First-principles data

We ran optPBE-vdW on SrH4N2(001) (I41/amd) (8.2 Å film) and found that its ionization potential is 4.04 eV. We ran N12-SX on Ag2Zn2TeO6(010) (C2/m) (13.8 Å film) and found that its ionization potential is 5.59 eV. When a sheet of Hf2Zr2TiSe10 (Cm) (2 layers) is calculated with rVV10, the ionization potential is 5.58 eV. We ran HISS on Ga5P3As2(100) (Imm2) (5.9 Å film) and found that its ionization potential is 5.95 eV. When K2HSBr(010) (P21/m) (14.4 Å film) is calculated with r2SCAN+D4, the ionization potential is 5.03 eV. We ran optB88-vdW on the (100) surface of Ge (P43212) (11.9 Å film, hydrogen-capped) and found that its ionization potential is 5.06 eV. We ran N12 on CdAlSbS(11-20) (R3m) (4.3 Å film) and found that its ionization potential is 5.24 eV. We ran GAM on a sheet of HfZr3Se8 (R-3m) (1 layer) and found that its ionization potential is 5.45 eV. We ran HSE06 on the (100) surface of Cd2ZnS2Te (Imm2) (8.3 Å film) and found that its ionization potential is 6.02 eV. We ran PBEsol on the (11-20) surface of KAuCl2 (P63/mmc) (7.4 Å film) and found that its ionization potential is 5.81 eV. When BaSrCdAs2(100) (Cmc21) (9.0 Å film) is calculated with MS-PBEl, the ionization potential is 3.52 eV. When AgBS2(001) (P21) (14.2 Å film) is calculated with PBEsol, the ionization potential is 5.46 eV. When a sheet of MoTe2 is calculated with LDA, the ionization potential is 5.24 eV. We ran HSE12s on Rb2KAs(0001) (P63/mmc) (10.7 Å film) and found that its ionization potential is 2.04 eV. When the (100) surface of AgCuIn2S4 (I-42m) (8.5 Å film) is calculated with r²SCAN, the ionization potential is 5.99 eV. We ran r²SCAN on LiInSe2(11-20) (R-3m) (11.7 Å film) and found that its ionization potential is 5.66 eV.